Within r²SCAN on HSE06 geometries, a F–vacancy defect pair (FO–VO) in hafnon (HfSiO₄) (charge -2, spin 1/2, about Cs symmetry, nucleus: Hf with 7 O at 2.20 to 2.72 Å and 1 Si at 2.51 Å, with the most spin) (remark: hardly checked against measurements for such a metal; the orbital term is left out, and may be large; the isotropic part lacks core polarization) is found to have an A_iso(¹⁷⁷Hf) of -50.8 MHz and an axial part (A∥ − A_iso)/2 of the ¹⁷⁷Hf hyperfine tensor of -9.66 MHz.
Within HSE06, Se on O's site in monoclinic HfO2 (P21/c) (charge +3, spin 1/2, on the O site with 3 Hf at a mean 2.08 Å, about C1 symmetry, nucleus: Hf with 6 O at 2.00 to 2.30 Å and 1 Se at 2.55 Å, 2.55 Å from the atom with the most spin) (remark: this charge is never the stable one; the isotropic part lacks core polarization) is found to have an A_iso(¹⁷⁷Hf) of -8.02 MHz and an axial part (A∥ − A_iso)/2 of the ¹⁷⁷Hf hyperfine tensor of 0.73 MHz.
F on O's site next to La on Hf's site in HfZrO4 (Pc) (polar orthorhombic phase, Hf and Zr in alternate (001) planes, charge +1, spin 1/2, on the O site with 1 Hf and 2 Zr at a mean 2.11 Å, about C1 symmetry, nucleus: Hf with 7 O at 2.02 to 2.27 Å, 2.1 Å from the atom with the most spin) was studied in PBEsol on HSE06 geometries (remark: a lower, rearranged state exists; the isotropic part lacks core polarization), where its A_iso(¹⁷⁷Hf) equals -17.6 MHz and its axial part (A∥ − A_iso)/2 of the ¹⁷⁷Hf hyperfine tensor equals -0.71 MHz.